Relaxed structures from a DFT study of Bi on Mo's site at the ⟨100⟩ edge dislocation in Mo (Im-3m)

They can include metastable forms and reference structures, such as a clean host or a free molecule. Learned potentials proposed many of the starting structures, and made any amorphous part.

The defect in the dipole's cell (BiMo587), relaxed in PBEsol with the first 380 atoms held:
588
Lattice="33.1361 0 0 0.0801 30.9729 2.2131 0 0 8.8525" pbc="T T T"
Mo 2.434 0.115 2.214
Mo 15.677 0.063 2.215
Mo 5.752 0.269 2.214
Mo 12.323 0.321 2.215
Mo 9.05 0.395 2.215
Mo 17.471 2.063 2.214
Mo 3.99 2.324 2.214
Mo 14.122 2.3 2.215
Mo 7.349 2.524 2.214
Mo 10.694 2.629 2.215
Mo 15.973 4.303 2.215
Mo 5.458 4.538 2.214
Mo 12.685 4.525 2.216
Mo 8.857 4.796 2.215
Mo 11.289 6.626 2.218
Mo 14.548 6.554 2.215
Mo 6.757 6.777 2.215
Mo 13.34 8.846 2.216
Mo 7.712 9.121 2.216
Mo 10.466 9.086 2.216
Mo 14.979 11.032 2.215
Mo 12.019 11.245 2.215
Mo 6.087 11.284 2.215
Mo 9.059 11.44 2.216
Mo 16.539 13.212 2.215
Mo 13.554 13.409 2.215
Mo 4.524 13.46 2.214
Mo 7.526 13.598 2.215
Mo 10.556 13.59 2.215
Mo 18.055 15.391 2.215
Mo 2.993 15.645 2.214
Mo 15.066 15.583 2.214
Mo 6.005 15.781 2.215
Mo 9.036 15.83 2.215
Mo 12.066 15.757 2.214
Mo 19.566 17.566 2.213
Mo 1.456 17.835 2.215
Mo 16.581 17.763 2.214
Mo 13.58 17.935 2.214
Mo 4.477 17.969 2.215
Mo 10.555 18.044 2.214
Mo 7.514 18.054 2.215
Mo 24.062 19.534 2.213
Mo 21.101 19.73 2.213
Mo 27.034 19.691 2.214
Mo 18.141 19.942 2.214
Mo 30.007 19.87 2.215
Mo 33.016 20.023 2.215
Mo 15.141 20.119 2.214
Mo 2.918 20.157 2.215
Mo 12.102 20.246 2.214
Mo 5.977 20.26 2.215
Mo 9.043 20.297 2.214
Mo 22.655 21.888 2.212
Mo 25.409 21.853 2.213
Mo 28.334 22.049 2.214
Mo 19.781 22.128 2.212
Mo 31.36 22.201 2.214
Mo 1.3 22.333 2.214
Mo 16.776 22.287 2.213
Mo 4.4 22.446 2.214
Mo 13.705 22.431 2.213
Mo 7.506 22.517 2.214
Mo 10.61 22.515 2.213
Mo 26.363 24.197 2.214
Mo 21.832 24.349 2.211
Mo 18.573 24.421 2.213
Mo 29.548 24.352 2.214
Mo 32.73 24.48 2.214
Mo 2.761 24.602 2.214
Mo 15.397 24.58 2.213
Mo 5.925 24.702 2.214
Mo 9.081 24.747 2.214
Mo 12.236 24.702 2.214
Mo 24.264 26.178 2.214
Mo 20.435 26.449 2.213
Mo 27.663 26.436 2.214
Mo 30.955 26.588 2.214
Mo 1.064 26.721 2.214
Mo 17.148 26.671 2.214
Mo 4.29 26.847 2.214
Mo 13.915 26.841 2.214
Mo 7.504 26.938 2.214
Mo 10.705 26.945 2.214
Mo 22.427 28.345 2.214
Mo 25.771 28.451 2.214
Mo 29.13 28.65 2.214
Mo 18.998 28.674 2.214
Mo 32.45 28.802 2.214
Mo 2.599 28.945 2.214
Mo 15.65 28.911 2.214
Mo 5.874 29.08 2.214
Mo 12.366 29.101 2.214
Mo 9.124 29.161 2.214
Mo 20.797 30.653 2.214
Mo 17.444 30.911 2.214
Mo 4.091 0.192 4.427
Mo 13.983 0.196 4.428
Mo 7.407 0.346 4.428
Mo 10.68 0.395 4.428
Mo 15.801 2.174 4.428
Mo 5.661 2.414 4.427
Mo 12.339 2.514 4.428
Mo 9 2.595 4.428
Mo 14.342 4.405 4.428
Mo 7.144 4.661 4.428
Mo 10.455 4.899 4.429
Mo 16.128 6.475 4.428
Mo 12.932 6.615 4.43
Mo 5.148 6.69 4.428
Mo 8.415 6.878 4.427
Mo 14.824 8.769 4.429
Mo 11.86 8.926 4.429
Mo 6.259 9.002 4.428
Mo 9.098 9.301 4.43
Mo 16.474 10.94 4.428
Mo 13.495 11.123 4.428
Mo 4.602 11.191 4.428
Mo 7.555 11.398 4.428
Mo 10.557 11.389 4.429
Mo 15.046 13.31 4.428
Mo 6.022 13.54 4.428
Mo 12.062 13.508 4.428
Mo 9.043 13.622 4.428
Mo 16.56 15.487 4.427
Mo 4.498 15.715 4.428
Mo 13.567 15.676 4.427
Mo 7.518 15.821 4.428
Mo 10.553 15.811 4.428
Mo 21.059 17.467 4.427
Mo 18.075 17.664 4.427
Mo 33.089 17.759 4.428
Mo 2.965 17.906 4.428
Mo 15.084 17.856 4.427
Mo 5.994 18.022 4.428
Mo 12.071 18.002 4.427
Mo 9.035 18.062 4.428
Mo 22.563 19.585 4.426
Mo 25.565 19.577 4.427
Mo 28.519 19.783 4.427
Mo 19.626 19.851 4.427
Mo 31.508 19.949 4.428
Mo 16.647 20.034 4.427
Mo 1.396 20.094 4.428
Mo 4.446 20.214 4.428
Mo 13.624 20.189 4.427
Mo 7.51 20.289 4.427
Mo 10.575 20.283 4.427
Mo 24.022 21.673 4.425
Mo 21.261 22.048 4.425
Mo 26.861 21.973 4.427
Mo 29.839 22.131 4.427
Mo 18.297 22.206 4.426
Mo 32.895 22.269 4.428
Mo 2.85 22.392 4.428
Mo 15.249 22.365 4.427
Mo 5.954 22.488 4.427
Mo 9.06 22.527 4.427
Mo 12.161 22.481 4.427
Mo 24.705 24.096 4.428
Mo 27.972 24.284 4.427
Mo 20.189 24.36 4.425
Mo 31.15 24.417 4.427
Mo 1.182 24.542 4.427
Mo 16.993 24.499 4.427
Mo 13.82 24.648 4.426
Mo 4.346 24.657 4.427
Mo 7.506 24.734 4.427
Mo 10.661 24.736 4.427
Mo 22.665 26.076 4.426
Mo 25.977 26.314 4.427
Mo 29.329 26.518 4.427
Mo 18.779 26.569 4.427
Mo 32.583 26.655 4.427
Mo 2.68 26.786 4.427
Mo 15.537 26.76 4.427
Mo 5.898 26.898 4.427
Mo 12.31 26.905 4.427
Mo 9.107 26.956 4.427
Mo 24.12 28.38 4.427
Mo 20.781 28.46 4.426
Mo 27.459 28.56 4.428
Mo 30.798 28.727 4.428
Mo 17.319 28.801 4.427
Mo 0.96 28.874 4.427
Mo 4.24 29.016 4.427
Mo 14.005 29.014 4.428
Mo 7.503 29.132 4.427
Mo 10.745 29.151 4.428
Mo 19.138 30.778 4.427
Mo 2.434 0.115 6.641
Mo 15.677 0.063 6.641
Mo 5.753 0.269 6.64
Mo 12.323 0.321 6.641
Mo 9.05 0.395 6.641
Mo 17.471 2.063 6.641
Mo 3.99 2.324 6.64
Mo 14.122 2.3 6.641
Mo 7.349 2.524 6.641
Mo 10.694 2.629 6.641
Mo 15.973 4.303 6.641
Mo 5.458 4.538 6.64
Mo 12.685 4.525 6.642
Mo 8.857 4.797 6.641
Mo 11.289 6.626 6.643
Mo 14.548 6.554 6.642
Mo 6.757 6.777 6.641
Mo 13.34 8.846 6.643
Mo 7.712 9.121 6.642
Mo 10.466 9.086 6.643
Mo 14.979 11.032 6.641
Mo 12.019 11.245 6.641
Mo 6.087 11.284 6.641
Mo 9.059 11.44 6.642
Mo 16.539 13.212 6.641
Mo 13.554 13.409 6.641
Mo 4.524 13.46 6.64
Mo 7.526 13.598 6.641
Mo 10.556 13.59 6.641
Mo 18.055 15.391 6.641
Mo 2.993 15.645 6.641
Mo 15.066 15.583 6.64
Mo 6.005 15.781 6.641
Mo 9.036 15.83 6.641
Mo 12.066 15.757 6.641
Mo 19.566 17.566 6.64
Mo 1.456 17.835 6.641
Mo 16.581 17.763 6.64
Mo 13.58 17.935 6.64
Mo 4.477 17.969 6.641
Mo 10.555 18.044 6.64
Mo 7.514 18.054 6.641
Mo 24.062 19.534 6.639
Mo 21.101 19.73 6.64
Mo 27.034 19.691 6.64
Mo 18.141 19.942 6.64
Mo 30.007 19.87 6.641
Mo 33.016 20.023 6.641
Mo 15.141 20.119 6.64
Mo 2.918 20.157 6.641
Mo 12.102 20.246 6.64
Mo 5.977 20.26 6.641
Mo 9.043 20.297 6.64
Mo 22.655 21.888 6.638
Mo 25.409 21.853 6.639
Mo 28.334 22.049 6.641
Mo 19.781 22.128 6.638
Mo 31.36 22.201 6.641
Mo 1.3 22.333 6.641
Mo 16.776 22.287 6.639
Mo 4.4 22.446 6.641
Mo 13.705 22.431 6.64
Mo 7.506 22.517 6.64
Mo 10.61 22.515 6.64
Mo 26.363 24.197 6.64
Mo 21.832 24.348 6.638
Mo 18.573 24.421 6.639
Mo 29.548 24.352 6.64
Mo 32.73 24.48 6.64
Mo 2.761 24.602 6.641
Mo 15.397 24.58 6.64
Mo 5.925 24.702 6.64
Mo 9.081 24.747 6.64
Mo 12.236 24.702 6.64
Mo 24.264 26.178 6.64
Mo 20.435 26.449 6.639
Mo 27.662 26.436 6.641
Mo 30.955 26.588 6.64
Mo 1.064 26.721 6.64
Mo 17.148 26.671 6.64
Mo 4.29 26.847 6.64
Mo 13.915 26.841 6.64
Mo 7.504 26.938 6.64
Mo 10.705 26.945 6.64
Mo 22.427 28.345 6.64
Mo 25.771 28.451 6.64
Mo 29.13 28.65 6.641
Mo 18.998 28.674 6.64
Mo 32.45 28.802 6.641
Mo 2.599 28.945 6.64
Mo 15.65 28.911 6.64
Mo 5.874 29.08 6.64
Mo 12.366 29.101 6.641
Mo 9.124 29.161 6.64
Mo 20.797 30.653 6.64
Mo 17.444 30.911 6.64
Mo 4.091 0.192 8.854
Mo 13.983 0.196 8.854
Mo 7.407 0.346 8.854
Mo 10.68 0.395 8.855
Mo 15.801 2.174 8.855
Mo 5.661 2.414 8.854
Mo 12.339 2.514 8.855
Mo 9 2.595 8.855
Mo 14.341 4.405 8.855
Mo 7.144 4.661 8.855
Mo 10.456 4.897 8.856
Mo 16.128 6.475 8.855
Mo 12.932 6.615 8.857
Mo 5.148 6.69 8.855
Mo 8.415 6.878 8.854
Mo 14.824 8.769 8.856
Mo 11.86 8.926 8.856
Mo 6.259 9.002 8.855
Mo 9.098 9.301 8.856
Mo 16.474 10.94 8.855
Mo 13.495 11.123 8.855
Mo 4.602 11.192 8.854
Mo 7.555 11.398 8.854
Mo 10.557 11.389 8.855
Mo 15.046 13.31 8.855
Mo 6.022 13.54 8.855
Mo 12.062 13.508 8.855
Mo 9.043 13.622 8.855
Mo 16.56 15.487 8.854
Mo 4.498 15.715 8.855
Mo 13.567 15.676 8.854
Mo 7.518 15.821 8.855
Mo 10.553 15.811 8.854
Mo 21.059 17.467 8.853
Mo 18.075 17.664 8.854
Mo 33.089 17.759 8.855
Mo 2.965 17.906 8.854
Mo 15.084 17.856 8.854
Mo 5.994 18.022 8.855
Mo 12.071 18.002 8.854
Mo 9.035 18.062 8.854
Mo 22.563 19.585 8.853
Mo 25.565 19.577 8.854
Mo 28.519 19.783 8.854
Mo 19.626 19.851 8.853
Mo 31.508 19.949 8.854
Mo 16.647 20.034 8.854
Mo 1.396 20.094 8.855
Mo 4.446 20.214 8.854
Mo 13.624 20.189 8.854
Mo 7.51 20.289 8.854
Mo 10.575 20.283 8.854
Mo 24.022 21.673 8.852
Mo 21.261 22.048 8.852
Mo 26.862 21.973 8.853
Mo 29.839 22.131 8.854
Mo 18.297 22.206 8.853
Mo 32.895 22.269 8.854
Mo 2.85 22.392 8.854
Mo 15.249 22.365 8.853
Mo 5.954 22.488 8.854
Mo 9.06 22.527 8.854
Mo 12.161 22.481 8.854
Mo 24.705 24.096 8.854
Mo 27.972 24.284 8.854
Mo 20.189 24.36 8.852
Mo 31.15 24.417 8.854
Mo 1.182 24.542 8.854
Mo 16.992 24.499 8.854
Mo 13.82 24.648 8.853
Mo 4.346 24.657 8.854
Mo 7.506 24.734 8.854
Mo 10.661 24.736 8.853
Mo 22.666 26.076 8.853
Mo 25.977 26.314 8.854
Mo 29.329 26.518 8.854
Mo 18.779 26.569 8.853
Mo 32.583 26.655 8.854
Mo 2.68 26.786 8.854
Mo 15.537 26.76 8.854
Mo 5.898 26.898 8.854
Mo 12.31 26.905 8.854
Mo 9.107 26.956 8.854
Mo 24.121 28.38 8.854
Mo 20.781 28.46 8.853
Mo 27.459 28.56 8.855
Mo 30.798 28.727 8.854
Mo 17.319 28.801 8.854
Mo 0.96 28.874 8.854
Mo 4.24 29.016 8.854
Mo 14.005 29.014 8.854
Mo 7.503 29.132 8.854
Mo 10.745 29.151 8.854
Mo 19.138 30.778 8.854
Mo 25.562 8.456 2.14
Mo 28.774 8.531 2.142
Mo 23.995 1.811 2.216
Mo 20.751 1.871 2.214
Mo 27.246 1.887 2.211
Mo 30.525 2.025 2.216
Mo 0.675 2.169 2.213
Mo 22.411 4.024 2.215
Mo 25.612 4.016 2.208
Mo 19.202 4.132 2.215
Mo 28.835 4.109 2.209
Mo 32.062 4.247 2.215
Mo 2.17 4.385 2.215
Mo 24.022 6.215 2.204
Mo 20.877 6.271 2.216
Mo 27.196 6.253 2.204
Mo 17.721 6.394 2.215
Mo 30.378 6.361 2.203
Mo 0.398 6.492 2.217
Mo 3.575 6.622 2.214
Mo 19.407 8.543 2.217
Mo 22.491 8.46 2.22
Mo 31.84 8.643 2.22
Mo 16.341 8.687 2.215
Mo 1.769 8.773 2.216
Mo 4.79 8.926 2.214
Mo 21.012 10.729 2.217
Mo 24.064 10.689 2.204
Mo 27.145 10.738 2.202
Mo 30.217 10.829 2.204
Mo 17.978 10.856 2.214
Mo 0.111 10.953 2.216
Mo 3.116 11.105 2.213
Mo 22.562 12.936 2.215
Mo 25.604 12.939 2.207
Mo 19.538 13.042 2.215
Mo 28.648 13.025 2.208
Mo 31.668 13.144 2.215
Mo 1.534 13.297 2.215
Mo 24.082 15.148 2.216
Mo 21.053 15.22 2.214
Mo 27.115 15.201 2.212
Mo 30.129 15.333 2.217
Mo 33.13 15.489 2.215
Mo 22.563 17.389 2.212
Mo 25.593 17.38 2.214
Mo 28.597 17.518 2.215
Mo 31.59 17.684 2.214
Mo 24.07 30.578 2.214
Mo 27.368 30.7 2.215
Mo 30.688 30.857 2.215
Mo 0.778 0.038 4.427
Mo 22.367 1.814 4.427
Mo 25.615 1.835 4.428
Mo 19.109 1.959 4.427
Mo 28.884 1.951 4.428
Mo 32.173 2.089 4.428
Mo 2.329 2.245 4.427
Mo 24.007 4.007 4.428
Mo 27.222 4.048 4.428
Mo 20.811 4.065 4.428
Mo 17.582 4.215 4.428
Mo 30.451 4.173 4.428
Mo 0.538 4.315 4.428
Mo 3.793 4.456 4.427
Mo 22.442 6.231 4.428
Mo 25.556 6.159 4.428
Mo 28.84 6.235 4.428
Mo 19.296 6.325 4.428
Mo 31.956 6.424 4.429
Mo 1.976 6.556 4.428
Mo 24.046 8.447 4.428
Mo 20.967 8.493 4.428
Bi 27.168 8.472 4.428
Mo 17.874 8.609 4.428
Mo 30.285 8.583 4.428
Mo 0.218 8.705 4.428
Mo 3.28 8.844 4.428
Mo 22.533 10.701 4.427
Mo 19.492 10.786 4.428
Mo 25.568 10.768 4.427
Mo 28.715 10.842 4.429
Mo 31.739 10.891 4.428
Mo 1.618 11.026 4.428
Mo 24.079 12.926 4.427
Mo 21.049 12.975 4.428
Mo 27.127 12.981 4.428
Mo 18.035 13.118 4.428
Mo 30.16 13.078 4.428
Mo 0.033 13.218 4.428
Mo 3.028 13.378 4.427
Mo 22.561 15.175 4.427
Mo 25.6 15.162 4.427
Mo 19.549 15.302 4.428
Mo 28.624 15.267 4.427
Mo 31.633 15.417 4.428
Mo 1.496 15.569 4.428
Mo 24.077 17.356 4.427
Mo 27.098 17.437 4.427
Mo 30.093 17.599 4.429
Mo 22.438 30.574 4.426
Mo 25.712 30.623 4.427
Mo 29.031 30.777 4.427
Mo 32.346 30.931 4.426
Mo 23.995 1.811 6.639
Mo 20.751 1.871 6.641
Mo 27.246 1.887 6.645
Mo 30.525 2.025 6.64
Mo 0.675 2.17 6.642
Mo 22.411 4.024 6.641
Mo 25.612 4.016 6.648
Mo 19.202 4.132 6.641
Mo 28.835 4.109 6.648
Mo 32.062 4.247 6.641
Mo 2.17 4.385 6.64
Mo 20.877 6.27 6.639
Mo 17.721 6.394 6.642
Mo 0.398 6.492 6.64
Mo 3.575 6.622 6.642
Mo 19.407 8.543 6.64
Mo 22.491 8.459 6.636
Mo 31.84 8.642 6.637
Mo 16.341 8.687 6.642
Mo 1.769 8.773 6.639
Mo 4.791 8.926 6.641
Mo 21.012 10.73 6.639
Mo 17.978 10.856 6.642
Mo 0.111 10.953 6.639
Mo 3.116 11.105 6.641
Mo 22.562 12.935 6.64
Mo 25.604 12.939 6.647
Mo 19.538 13.041 6.64
Mo 28.648 13.025 6.648
Mo 31.668 13.145 6.641
Mo 1.534 13.297 6.641
Mo 24.081 15.148 6.638
Mo 21.053 15.22 6.641
Mo 27.115 15.201 6.642
Mo 30.129 15.332 6.638
Mo 33.13 15.49 6.641
Mo 22.563 17.389 6.641
Mo 25.593 17.38 6.641
Mo 28.597 17.518 6.641
Mo 31.59 17.684 6.642
Mo 24.069 30.576 6.64
Mo 27.368 30.702 6.641
Mo 30.689 30.855 6.641
Mo 24.022 6.215 6.653
Mo 27.196 6.253 6.652
Mo 30.378 6.361 6.652
Mo 25.562 8.457 6.715
Mo 28.773 8.531 6.717
Mo 24.064 10.688 6.652
Mo 27.145 10.738 6.653
Mo 30.217 10.829 6.652
Mo 0.78 0.036 8.854
Mo 22.372 1.818 8.853
Mo 25.616 1.833 8.854
Mo 19.113 1.96 8.854
Mo 28.882 1.95 8.854
Mo 32.166 2.095 8.854
Mo 2.325 2.246 8.854
Mo 24.011 4.009 8.854
Mo 20.806 4.067 8.854
Mo 27.222 4.081 8.854
Mo 17.581 4.214 8.854
Mo 30.444 4.18 8.854
Mo 0.543 4.317 8.854
Mo 3.795 4.456 8.854
Mo 22.454 6.236 8.855
Mo 25.609 6.221 8.854
Mo 19.295 6.325 8.855
Mo 28.78 6.298 8.855
Mo 31.944 6.43 8.855
Mo 1.977 6.556 8.854
Mo 24.045 8.446 8.855
Mo 20.959 8.493 8.854
Mo 27.167 8.488 8.854
Mo 17.87 8.609 8.855
Mo 30.287 8.582 8.855
Mo 0.227 8.705 8.855
Mo 3.283 8.844 8.854
Mo 22.54 10.692 8.854
Mo 25.605 10.704 8.854
Mo 19.492 10.787 8.854
Mo 28.682 10.78 8.854
Mo 31.731 10.882 8.855
Mo 1.617 11.027 8.854
Mo 24.082 12.92 8.854
Mo 27.127 12.948 8.854
Mo 21.046 12.975 8.854
Mo 18.034 13.119 8.854
Mo 30.16 13.076 8.854
Mo 0.035 13.219 8.854
Mo 3.03 13.379 8.853
Mo 22.565 15.169 8.854
Mo 25.602 15.16 8.853
Mo 19.552 15.3 8.854
Mo 28.623 15.267 8.854
Mo 31.63 15.413 8.854
Mo 1.494 15.568 8.854
Mo 24.077 17.354 8.853
Mo 27.099 17.439 8.853
Mo 30.093 17.598 8.854
Mo 22.438 30.574 8.854
Mo 25.712 30.623 8.854
Mo 29.031 30.778 8.855
Mo 32.346 30.931 8.856

The defect in the perfect supercell (BiMo251), relaxed in PBEsol with the first 46 atoms held:
252
Lattice="21.9088 0 0 10.9544 19.9182 0 0 0 8.8525" pbc="T T T"
Mo 10.954 2.213 0
Mo 10.954 6.639 0
Mo 9.39 8.853 0
Mo 12.519 8.853 0
Mo 15.649 8.853 0
Mo 20.344 11.066 0
Mo 23.474 11.066 0
Mo 26.604 11.066 0
Mo 21.909 13.279 0
Mo 21.909 17.705 0
Mo 10.954 0 2.213
Mo 10.954 4.426 2.213
Mo 9.39 6.639 2.213
Mo 12.519 6.639 2.213
Mo 7.825 8.853 2.213
Mo 10.954 8.853 2.213
Mo 14.084 8.853 2.213
Mo 18.779 11.066 2.213
Mo 21.909 11.066 2.213
Mo 25.039 11.066 2.213
Mo 20.344 13.279 2.213
Mo 23.474 13.279 2.213
Mo 21.909 15.492 2.213
Mo 10.954 2.213 4.426
Mo 10.954 6.639 4.426
Mo 9.39 8.853 4.426
Mo 12.519 8.853 4.426
Mo 15.649 8.853 4.426
Mo 20.344 11.066 4.426
Mo 23.474 11.066 4.426
Mo 26.604 11.066 4.426
Mo 21.909 13.279 4.426
Mo 21.909 17.705 4.426
Mo 10.954 0 6.639
Mo 10.954 4.426 6.639
Mo 9.39 6.639 6.639
Mo 12.519 6.639 6.639
Mo 7.825 8.853 6.639
Mo 10.954 8.853 6.639
Mo 14.084 8.853 6.639
Mo 18.779 11.066 6.639
Mo 21.909 11.066 6.639
Mo 25.039 11.066 6.639
Mo 20.344 13.279 6.639
Mo 23.474 13.279 6.639
Mo 21.909 15.492 6.639
Bi 0 0 -0.001
Mo 6.254 0 0
Mo 9.389 0 0
Mo 12.52 0 -0.001
Mo 18.756 0.001 0
Mo 4.712 2.222 -0.001
Mo 14.079 2.215 0
Mo 17.195 2.223 0
Mo 1.617 2.292 0
Mo 20.285 2.295 0
Mo 3.138 4.437 0
Mo 6.26 4.43 -0.001
Mo 9.39 4.426 -0.001
Mo 12.517 4.426 0
Mo 15.648 4.431 0
Mo 4.701 6.65 -0.001
Mo 7.83 6.642 -0.001
Mo 14.08 6.642 0
Mo 23.475 6.646 0
Mo 17.206 6.651 -0.001
Mo 6.26 8.85 0
Mo 18.778 8.856 -0.001
Mo 21.909 8.853 -0.001
Mo 25.039 8.855 -0.001
Mo 7.824 11.063 0.001
Mo 10.954 11.066 0
Mo 14.084 11.064 0
Mo 17.214 11.068 -0.001
Mo 9.388 13.273 0
Mo 12.521 13.273 0.001
Mo 15.656 13.268 0
Mo 18.783 13.277 -0.001
Mo 25.034 13.276 0
Mo 28.162 13.268 0
Mo 10.954 15.467 0
Mo 14.092 15.481 0.001
Mo 17.215 15.488 -0.001
Mo 20.346 15.492 -0.001
Mo 23.473 15.492 0
Mo 26.603 15.488 0
Mo 12.578 17.624 0
Mo 31.245 17.627 0
Mo 15.668 17.696 -0.001
Mo 18.784 17.704 -0.001
Mo 25.034 17.703 0.001
Mo 28.151 17.696 0
Mo 4.716 0.001 2.208
Mo 7.832 0.001 2.209
Mo 14.076 0 2.214
Mo 17.192 0 2.21
Mo 3.146 2.224 2.224
Mo 6.266 2.217 2.211
Mo 9.391 2.214 2.213
Mo 12.517 2.214 2.214
Mo 15.642 2.216 2.212
Mo 18.76 2.224 2.224
Mo 21.908 2.23 2.22
Mo 4.7 4.433 2.213
Mo 7.828 4.428 2.212
Mo 14.08 4.429 2.213
Mo 17.209 4.433 2.213
Mo 20.34 4.445 2.219
Mo 23.478 4.445 2.22
Mo 6.262 6.641 2.214
Mo 15.647 6.643 2.214
Mo 18.777 6.641 2.21
Mo 21.908 6.646 2.215
Mo 25.04 6.641 2.211
Mo 17.213 8.859 2.213
Mo 20.344 8.856 2.213
Mo 23.475 8.857 2.213
Mo 26.605 8.858 2.214
Mo 6.258 11.059 2.214
Mo 9.389 11.062 2.213
Mo 12.519 11.063 2.214
Mo 15.65 11.061 2.215
Mo 7.823 13.277 2.21
Mo 10.955 13.274 2.216
Mo 14.087 13.277 2.211
Mo 17.216 13.277 2.213
Mo 26.602 13.276 2.213
Mo 9.384 15.475 2.219
Mo 12.521 15.474 2.221
Mo 15.653 15.486 2.213
Mo 18.782 15.491 2.212
Mo 25.035 15.489 2.213
Mo 28.163 15.486 2.213
Mo 10.955 17.688 2.222
Mo 14.101 17.695 2.224
Mo 17.221 17.703 2.211
Mo 20.346 17.705 2.214
Mo 23.472 17.704 2.214
Mo 26.596 17.704 2.211
Mo 29.717 17.694 2.224
Mo 1.617 0 2.283
Mo 20.285 0.001 2.283
Mo -0.001 0 4.426
Mo 3.147 0.002 4.425
Mo 6.261 0 4.425
Mo 9.392 0 4.424
Mo 12.516 0 4.428
Mo 15.647 0.001 4.427
Mo 18.761 -0.001 4.426
Mo 1.571 2.231 4.427
Mo 4.701 2.216 4.426
Mo 7.83 2.215 4.425
Mo 14.078 2.215 4.427
Mo 17.208 2.215 4.427
Mo 20.338 2.231 4.424
Mo 3.132 4.434 4.426
Mo 6.263 4.429 4.426
Mo 9.391 4.427 4.426
Mo 12.516 4.427 4.426
Mo 15.644 4.429 4.426
Mo 18.776 4.433 4.426
Mo 21.908 4.421 4.426
Mo 4.698 6.646 4.426
Mo 7.826 6.64 4.426
Mo 14.082 6.641 4.426
Mo 17.212 6.645 4.426
Mo 20.344 6.647 4.425
Mo 23.475 6.648 4.426
Mo 6.261 8.851 4.426
Mo 18.778 8.855 4.425
Mo 21.908 8.857 4.426
Mo 25.039 8.854 4.426
Mo 7.824 11.065 4.426
Mo 10.955 11.062 4.426
Mo 14.085 11.064 4.427
Mo 17.214 11.069 4.426
Mo 9.388 13.271 4.426
Mo 12.519 13.272 4.427
Mo 15.65 13.274 4.426
Mo 18.781 13.278 4.426
Mo 25.037 13.278 4.426
Mo 28.165 13.273 4.426
Mo 10.954 15.498 4.426
Mo 14.087 15.486 4.426
Mo 17.219 15.49 4.426
Mo 20.347 15.491 4.426
Mo 23.473 15.491 4.426
Mo 26.6 15.489 4.426
Mo 29.731 15.485 4.426
Mo 12.524 17.689 4.427
Mo 15.655 17.704 4.425
Mo 18.785 17.704 4.425
Mo 25.033 17.704 4.427
Mo 28.161 17.703 4.426
Mo 31.291 17.687 4.425
Mo 1.623 0 6.569
Mo 4.716 0.001 6.642
Mo 7.832 0 6.638
Mo 14.076 0 6.643
Mo 17.192 -0.001 6.644
Mo 20.29 0.001 6.568
Mo 3.146 2.225 6.628
Mo 6.266 2.215 6.641
Mo 9.391 2.214 6.638
Mo 12.517 2.214 6.638
Mo 15.642 2.216 6.641
Mo 18.762 2.224 6.627
Mo 21.907 2.232 6.63
Mo 4.7 4.433 6.639
Mo 7.828 4.429 6.639
Mo 14.081 4.428 6.64
Mo 17.21 4.433 6.639
Mo 20.341 4.445 6.63
Mo 23.479 4.444 6.633
Mo 6.262 6.642 6.638
Mo 15.647 6.642 6.638
Mo 18.776 6.642 6.641
Mo 21.908 6.645 6.636
Mo 25.041 6.641 6.642
Mo 17.213 8.859 6.637
Mo 20.344 8.857 6.638
Mo 23.475 8.857 6.639
Mo 26.606 8.858 6.638
Mo 6.258 11.06 6.639
Mo 9.388 11.062 6.639
Mo 12.519 11.063 6.639
Mo 15.649 11.061 6.639
Mo 7.823 13.277 6.641
Mo 10.955 13.274 6.637
Mo 14.086 13.278 6.642
Mo 17.216 13.277 6.638
Mo 26.601 13.277 6.638
Mo 9.385 15.474 6.632
Mo 12.522 15.475 6.633
Mo 15.653 15.486 6.639
Mo 18.783 15.49 6.639
Mo 25.035 15.49 6.64
Mo 28.163 15.486 6.639
Mo 10.955 17.689 6.632
Mo 14.103 17.695 6.628
Mo 17.221 17.703 6.64
Mo 20.346 17.705 6.638
Mo 23.472 17.704 6.639
Mo 26.597 17.702 6.641
Mo 29.717 17.695 6.628
Mo 3.152 0 8.851
Mo 15.654 0 8.852
Mo 7.829 2.215 8.851
Mo 18.77 4.439 8.851
Mo 21.909 4.452 8.852
Mo 20.341 6.646 8.851
Mo 29.725 15.482 8.851
